First-principles data

With r2SCAN+rVV10, we obtain for amorphous Y-doped Al2O3 (11 cation % Y) (remark: a learned potential made the glass) a density of 3.402 g/cm³, a Young's modulus of 141.097 GPa, a mean coordination of the cations of 4.767, a mean bond length of 1.881 Å and a formation energy of -3.294 eV/atom.
Calculations on amorphous Mo-Nb (36 at.% Nb, balance Mo) with r2SCAN (remark: a learned potential made the glass) yield a density of 9.275 g/cm³, a mean coordination of 12.88, a mean bond length of 2.940 Å and a formation energy of 0.260 eV/atom.
Calculations on amorphous Ga2ZnO4 with r2SCAN+rVV10 (remark: a learned potential made the glass) yield a density of 5.30 g/cm³.
With r2SCAN+rVV10, we obtain for amorphous tin gallium magnesium oxide (Sn0.52Ga0.29Mg0.19O1.665) (remark: a learned potential made the glass) a density of 5.76 g/cm³.